Simulation summary

[r2SCAN meta-GGA] tetragonal SrTiO3 (I4/mcm), Ir on Ti's site, charge -1, atom: Sr with 12 O at 2.67 to 2.86 Å and 1 Ir at 3.38 Å, 3.4 Å from the defect: Sr Bader charge q (ground state) = 1.62 e, change in Sr Bader charge relative to the perfect crystal = -0.01 e
[r²SCAN+rVV10//rev-vdW-DF2] reaction SiH3N(CH3)2* → SiH2N(CH3)2* + H* on Si-terminated TaSi2(10-12) precovered with 7.9 CH3O per nm², 1.53 nm² cell (remark: the same calculation in rev-vdW-DF2 missed its lab check on clean surfaces' barriers; the surface itself rearranges; the layer rearranges into a lower form than its reference; an adsorbed state may be short-lived; it may split as it lands; the layer has a lower arrangement that the search missed; counts from the reactant's rearranged layer; the top may be too high, as its layer is in a higher form than the reactant's; the search may have missed a lower arrangement of the layer; may include a further rebuilding of the surface): activation barrier relative to the adsorbed reactant = 0.73 eV
[transition-state theory on r²SCAN+rVV10] lone Sb adatom at a square-microfaceted A step on Ag(111) (remark: this method missed its lab check on barriers; only a scale, as the barrier is under 3 kT): k_terrace per path for hopping (T = 100 °C) = 1.5e+11 s⁻¹, k_terrace per path for hopping (T = 250 °C) = 3e+11 s⁻¹, k_terrace per path for hopping (T = 400 °C) = 4.5e+11 s⁻¹
[r2SCAN meta-GGA] a-In–Ga–Zn–O with cation ratio In:Ga:Zn = 1:2:1, Zn atom (bonded to 3 O; 3.60 Å from the defect) at interstitial H (charge -1; as a hydroxyl; nearest metals Zn at 2.5 Å, Zn at 2.5 Å, Ga at 2.6 Å, Ga at 2.6 Å and Ga at 2.9 Å) (remark: not checked against measurements; a learned potential made the glass; metals trap two of the electrons, and in HSE06 such forms are almost never as stable as charge +1; includes a lasting rearrangement of the glass; without the cell's charged background, about 0.2 eV higher per unit of positive charge; with the core hole its sign may differ): initial-state contribution to the Zn 1s binding energy shift from the average over Zn atoms in the defect-free film = 0.35 eV, initial-state Zn 1s core-level binding energy shift relative to the same atom in the defect-free structure = 0.16 eV
[ωB97X-D3(BJ)] transition state of the gas-phase insertion MoHCp(CO)3 + SiF2 → Mo(SiHF2)Cp(CO)3, singlet path: abs(ν_imag) = 228 cm⁻¹, q_Hirshfeld (first reactant fragment) = 0.22 e
[rev-vdW-DF2] detachment of the dmap ligand from AlH2(dmap)* on Ni2Al3(10-11) (Al-terminated), dmap: 1-dimethylamino-2-propoxide (remark: the surface itself rearranges; the barrier may be too low, as DFT didn't follow the whole path; DFT didn't follow the whole path): stretched Al-O bond length in the TS geometry (bond breaking) = 2.51 Å, magnitude of the TS imaginary frequency with the slab atoms held fixed = 77 cm⁻¹, transition-state net Bader charge of the adsorbate = -0.99 e, ΔZPE‡ (forward) = -0.07 eV
[r²SCAN+rVV10] OH-terminated α-cristobalite SiO2(101) with 4.9 single Si-OH groups per nm², band of the torsion of OH bonded to Si (mixed with the C-C stretch of CH3 bonded to C; one mode per cell) at the reacting site after the step O-HfCl3* + tBuOH → O-HfCl2(OtBu)* + HCl (earlier: HfCl4 binds at O-H and loses Cl as HCl), 1.6 nm² cell (remark: not checked against measurements; the product may have lower forms): IR intensity per cell with the field normal to the surface = 2.8 km/mol
[HSE06 hybrid DFT] β-Ga2O3 (C2/m), Ca on Ga's site next to interstitial Li, charge +1, spin 1/2, on the Ga site with 6 O at a mean 2.00 Å, about C1 symmetry, nucleus: Ca with 6 O at 2.14 to 2.31 Å, part of the defect, 2.31 Å from the atom with the most spin: ⁴³Ca nuclear quadrupole coupling constant = -3.97 MHz, EFG asymmetry (Vxx − Vyy)/Vzz = 0.61, net unpaired spin inside the atomic Voronoi polyhedron = -0.001 electrons, site-projected net spin of s character (PAW sphere) = -0.001 electrons, atomic d spin population ρd (PAW sphere) = -0.001 electrons